Ga vacancy near the interface of Al2O3 on GaN(0001), GaN side of interface 2, the N-face (000-1) of GaN facing Al<sub>2</sub>O<sub>3</sub>, 4.2 Å in, 4 N neighbours by HSE06 (remark: one site in one model; a metastable level; the defect moves or rebonds away from this site; includes a wider rearrangement of the stack; not converged with the cell's size; this method missed its lab check; includes rebonding) → E<sub>T</sub>,vert(+3→+2) − E<sub>V</sub>(GaN) 2.41 eV, lattice relaxation energy following the vertical +3 → +2 transition 1.13 eV, E<sub>T</sub>,vert(+2→+3) − E<sub>V</sub>(GaN) 0.19 eV, lattice relaxation energy following the vertical +2 → +3 transition 1.09 eV, configuration coordinate displacement ΔQ for the +3/+2 transition 4.3 amu^½ Å